binary-encounter-Bethe (BEB) theory on Hartree-Fock orbitals with an ωB97M-V threshold run on gaseous W(NtBu)2(NMe2), name: bis(tert-butylimido)(dimethylamido)tungsten (remark: not checked against measurements; Hartree-Fock's electronic state may differ from DFT's) finished: maximum total electron-impact ionization cross section = 37.0 Å², electron energy at which the ionization cross section peaks = 76 eV
r2SCAN ΔSCF on HSE06 geometries run on SiO₂/4H-SiC (polar faces), O atom (bonded to 2 Si at 1.62 to 1.63 Å with an angle of 147°; 3.2 Å from the defect's centre; 3.8 Å into the amorphous SiO2 from the interface at the Si face (0001) of 4H-SiC) at a Si dangling bond (backed by three O) (charge 0; spin moment 1 μB; 4.6 Å into the amorphous SiO2 from the interface at the Si face (0001) of 4H-SiC) in a stack (remark: atoms' shifts narrowly missed their lab check; one small model of the interface; the mean of any spin-split line) finished: ΔBE(O 1s) vs. the interior mean of defect-free amorphous SiO₂ = -0.16 eV
r2SCAN + T-matrix and Boltzmann transport run on zinc-blende aluminum monophosphide, substitutional yttrium on the aluminum site, neutral defects, 1 × 10²⁰ cm⁻³, 300 K, RTA (remark: this method missed its lab check) finished: 50% accumulation frequency of the lattice thermal conductivity = 4.1 THz, MFP below which phonons contribute 50% of the lattice thermal conductivity = 79 nm
HSE06 on r2SCAN+rVV10 geometries run on ZrO₂:(Lu,Ta) in the polar Pca2₁ phase, on 6.25% and 6.25% of cation sites respectively, stress-free, one SQS (Zr₂₈Lu₂Ta₂O₆₄), homogeneous switching, polar layers become spacers and spacers become polar (remark: the band's highest image may be no saddle; another path to the same state is lower) finished: calculated electronic band gap (at the transition state) = 5.8 eV
r2SCAN+rVV10 run on a free-standing (001) film of 6 cation layers cut from polar orthorhombic (Pca21) HfO2, polar axis c, with 2 × (O added as a peroxide) on each face per 26 Å² cell, faces named by its polarization as cut (remark: not checked against measurements; the film left that phase as it relaxed, and what it became depends on the search) finished: mean cation q_Bader (cation layer 1 from the +P face) = 2.61 e, mean cation q_Bader (cation layer 2 from the +P face) = 2.65 e, mean cation q_Bader (cation layer 3 from the +P face) = 2.65 e, mean cation q_Bader (cation layer 4 from the +P face) = 2.65 e, mean cation q_Bader (cation layer 5 from the +P face) = 2.65 e, mean cation q_Bader (cation layer 6 from the +P face) = 2.61 e
r2SCAN + Boltzmann transport with a constant relaxation time run on intermetallic Lu₃Ir₃Ga₈ (Immm, orthorhombic), crystal structure from r²SCAN, cell edges a, b, c in order of increasing length (remark: this method missed its lab check on Hall coefficients for a constant mean free path; the mean Hall coefficient's sign depends on the scattering that is assumed; so anisotropic that a polycrystal's value can lie far from the mean) finished: weak-field ordinary Hall coefficient at 295 K with the magnetic field along the a axis = -7.43 ×10⁻¹⁰ m³/C, ordinary low-field Hall coefficient R_H for B ∥ b at 295 K (negative for electrons) = -2.06 ×10⁻¹⁰ m³/C, 295 K low-field ordinary Hall coefficient (B along c, electrons negative, holes positive) = -0.502 ×10⁻¹⁰ m³/C, direction-averaged ordinary low-field Hall coefficient R_H at 295 K (negative for electrons) = -3.33 ×10⁻¹⁰ m³/C
CCSD(T)//ωB97X-D3(BJ) run on gas-phase dissociation HfCpF → HfCp + F (remark: not checked against measurements; spin-contaminated) finished: bond dissociation energy at 0 K = 6.79 eV
RPBE on r2SCAN geometries run on titanium diboride (TiB₂) (P6/mmm, hexagonal), Si in solid solution, rich limits from the elemental reference phases or the onset of spontaneous vacancy formation, neglecting secondary compound phases (remark: the same calculation in r2SCAN missed its lab check; may not be converged with the cell's size; this route is in doubt) finished: activation energy for Ti-vacancy-mediated diffusion at equilibrium under Ti-rich conditions, referenced to the most stable site = 13.23 eV, B-rich equilibrium activation enthalpy of diffusion via V_Ti, with its most stable site as the zero of energy = 5.70 eV